{"compound": "AlCu₂BSe₄", "space_group": "I-4, No. 82", "method": "r²SCAN+SOC", "intrinsic a-axis thermopower at 900 K [μV/K]": -648, "Seebeck tensor component Scc at 900 K without doping [μV/K]": -549}